{"formula": "B2 CsAu", "case": "start: HSE06", "xc": "G₀W₀@HSE06 with spin-orbit coupling", "G0W0 class margin [eV]": 2.69, "E_inv (G0W0, negative for inverted bands) [eV]": 2.69}
{"formula": "PbSb2Te4", "sg": "R-3m", "case": "start: HSE06", "xc": "G₀W₀@HSE06 with spin-orbit coupling", "G0W0 class margin [eV]": 0.21, "E_inv (G0W0, negative for inverted bands) [eV]": -0.21}
{"formula": "laitakarite (Bi₄Se₃)", "case": "start: r²SCAN", "xc": "G0W0's levels and their symmetry (from r²SCAN, with HSE06's spin-orbit coupling)", "G0W0 class margin [eV]": 0.21}
{"formula": "Ti5O2", "sg": "C2/m", "case": "start: HSE06", "xc": "G₀W₀@HSE06 with spin-orbit coupling", "G0W0 class margin [eV]": 0.04, "E_inv (G0W0, negative for inverted bands) [eV]": -0.10}
{"formula": "Ca₄Au₃Sb", "sg": "I4/mmm", "case": "start: r²SCAN", "xc": "G0W0's levels and their symmetry (from r²SCAN, with HSE06's spin-orbit coupling)", "G0W0 class margin [eV]": 0.70, "E_inv (G0W0, negative for inverted bands) [eV]": -1.07}
{"formula": "CaZn2As2", "sg": "P-3m1", "case": "start: r²SCAN", "xc": "G0W0's levels and their symmetry (from r²SCAN, with HSE06's spin-orbit coupling)", "G0W0 class margin [eV]": 1.39, "E_inv (G0W0, negative for inverted bands) [eV]": 1.39}